Computed values

Within PBEsol ΔSCF on r2SCAN+rVV10 geometries, a surface Ir atom (bonded to 9 Ir, and to N of the adsorbate; 0.1 Å above the adsorbate-free surface's top heavy atom) beside reacted SiH2(NEt2)2 (split into C8H20N2Si (on Ir) and 2 × H (on Ir)) on bare Ir(111) slab (coverage = 0.63/nm2) (remark: its lab check passed, but had no case like this; other products may be lower) is found to have a core-level Ir 4f7/2 binding energy (from the Fermi level, calibrated to one measured line) of 60.64 eV and a core-level Ir 4f7/2 binding-energy shift (relative to the substrate's own line) of -0.17 eV.